First-principles data

The (101) surface of Lu2Mo3O12 [P-421m] was studied in DFT-r2SCAN, where its γ_surf equals 0.55 J/m².
CdZn3Ga4Sb4Te4 [Cm] was studied in DFT-r2SCAN, where its electronic part of the relative permittivity at the r²SCAN level equals 10.92.
Within DFT-r2SCAN, the Ba₁₅EuO₄₀Sc₁₆ (1 0 0) surface [Pm, No. 6] is found to have a γ_surf of 0.95 J/m².
the HfNSc₂ (0001) surface [P3m1, No. 156] was studied in DFT-r2SCAN, where its γ_surf equals 1.33 J/m².
The (110) surface of TiHgGa2 [P4/mmm] was studied in DFT-r2SCAN, where its WF equals 4.48 eV.
Within DFT-r2SCAN, U4Hf5P10 [P-1] is found to have a mean atomic volume of 20.7 Å³/atom.
C15 LaOs2 [Fd-3m] was studied in r2SCAN+rVV10, where its ΔHf equals -0.01 eV/atom.
ordered GaSb₀.₂As₀.₈ [I4̄, No. 82] was studied in the study of doping limits (r2SCAN+rVV10, against HSE06's band edges), where its p-type Fermi level limit above Ev equals -0.83 eV and its n-type doping limit below the conduction band minimum equals -0.19 eV.
Within DFT-r2SCAN, Fe₆MnSi [Cmmm, No. 65] is found to have a shear modulus of 70 GPa and a Young's modulus of 183 GPa.
AlO₃V [R3c, No. 161] was studied in DFT-HSE06, where its theoretical direct band gap equals 2.95 eV, its mass density equals 4.51 g cm⁻³ and its decomposition energy ΔEd (compound minus competing phases) equals 40 meV/atom.
Within r2SCAN+rVV10, Cs₂PtSTe₂ [P2₁/m, No. 11] is found to have a mean atomic volume of 35.4 Å³/atom.
Within r2SCAN+rVV10, AsTe2 [C2/m] is found to have a ΔHf of 0.05 eV/atom.
RbClO4 [Pnma] was studied in r2SCAN+rVV10, where its mass density equals 3.20 g cm⁻³, its decomposition energy ΔEd (compound minus competing phases) equals 15 meV/atom and its atomization energy per atom equals 3.01 eV/atom. In the lab, it shows a density of 3.01 g/cm³.
the CoGeMn (1 0 0) surface [Pnma, No. 62] was studied in DFT-r2SCAN, where its WF equals 3.95 eV.
Cd₂₃Mg₆Se₃₀Sn [P1, No. 1] was studied in HSEsol, where its theoretical band-gap energy equals 0.94 eV.
the MoN₂ (101̄7) surface [R3̄m, No. 166] was studied in r2SCAN+rVV10, where its γ_surf equals 1.11 J/m².
Ag₁₅B₁₆CuO₃₂ [P1, No. 1] was studied in r2SCANh, where its mean atomic volume equals 14.2 Å³/atom.
Within DFT-r2SCAN, P₄Rh₂Sr [I4/mmm, No. 139] is found to have a ΔHf of -0.86 eV/atom.
Within DFT-r2SCAN, MgZnTe2 [I-42d] is found to have a ΔHf of -0.80 eV/atom.
Within r2SCAN+rVV10, AsB₃P₂ [P3m1, No. 156] is found to have a compression modulus of 162 GPa.
Within DFT-r2SCAN, the N₈Sc₅Ta₂ (0 0 1) surface [Immm, No. 71] is found to have a γ_surf of 1.31 J/m².
Bi₆Ca₃Pb₃Te₁₆ [R3̄m, No. 166] was studied in r2SCAN+rVV10, where its compression modulus equals 36 GPa.
Within DFT-r2SCAN, the CoRh₂Zn (1 1 0) surface [Fm3̄m, No. 225] (slab: large) is found to have a r2SCAN-calculated oxygen adsorption energy ΔE_O of 0.43 eV.
Er₄Pt₉Rh₃ [Pm3̄m, No. 221] was studied in DFT-r2SCAN, where its mass density equals 17.12 g cm⁻³, its decomposition energy ΔEd (compound minus competing phases) equals 13 meV/atom and its DOS at EF equals 0.82 per eV per atom.